DFT results

Crystal	Case	Method	Remark	Change in apparent activation energy relative to the clean surface, both measured from the gas phase [eV]
reaction Ru(chd)(CO)3* → Ru(CO)3* + chd* on Ru(0001) precovered with 7.5 H per nm²	1.59 nm² cell, chd: 1,3-cyclohexadiene	RPBE//rev-vdW-DF2	DFT didn't follow the whole path; the clean surface's value is doubtful	0.10
the reaction H2* + F* → HF* + H* on Mo(110) precovered with 7.1 F per nm²	1.12 nm² cell	rev-vdW-DF2	this method missed its lab check on clean surfaces' barriers; the layer rearranges into a higher form than its reference, and a lower one may exist; the clean surface's value is doubtful	0.63